crystal & case & theory & remark & result \\
\hline
TiN (100), bare & reaction RuO4 → RuO3* + O* at a full inhibitor layer of methanesulfonic acid (bound by MeSO3H → CH3SO3* + ½ H2; 5.6 per nm²), less one molecule per cell,, at a gas pressure of 10 Pa, in a 1.78 nm² simulation cell & transition-state theory on rev-vdW-DF2//r2SCAN+rVV10 & not checked against measurements; a higher saddle may lie on the way; no saddle was found; the products lie above the transition state; with estimated vibrations & log10 of the one-way (forward) rate per site in s⁻¹ at 250 °C, with no reverse reaction -2.1 \\
clean ruthenium (0001) surface & reaction [C4H9S]* + CoCp2 → C5H5* + [C4H9S]Co(C5H5) (CoCp2 = bis(cyclopentadienyl)cobalt) at a full inhibitor layer of butanethiol (bound by BuSH → C4H9S* + ½ H2; 5.7 per nm²), simulation cell cross-section 1.57 nm² & rev-vdW-DF2//r2SCAN+rVV10 & not checked against measurements; from a constrained structure, not a true saddle & apparent activation energy relative to the separated reactants 5.73 eV; Ea from the adsorbed state 6.27 eV \\
amorphous HfO2 with 6.7 OH per nm² & HfCl4 adsorbed on a full inhibitor layer of p-toluidine (bound by toluidine + OH* → C7H8N* + H2O; 4.2 per nm²), 1.19 nm² cell, gas at 10 Pa & transition-state theory on rev-vdW-DF2//r2SCAN+rVV10 & not checked against measurements; one patch of a glass that a learned potential made; with estimated vibrations & lg θeq for molecular adsorption at 250 °C, with no reactions considered -10.1 \\
methylated a-SiO2 (SiOCH model) with 2.8 Si-CH3 and 1.4 OH per nm² & reaction O-H* + Cu(hfac)2 → O-Cu(hfac)* + Hhfac (Cu(hfac)2 = bis(hexafluoroacetylacetonato)copper), simulation cell cross-section 2.90 nm² & r2SCAN+rVV10 & one patch of a glass that a learned potential made; the slab may have a lower form & QTAIM charge of the reacting H atom at the transition state 0.64 e; QTAIM charge of the reacting Cu atom at the transition state 1.25 e \\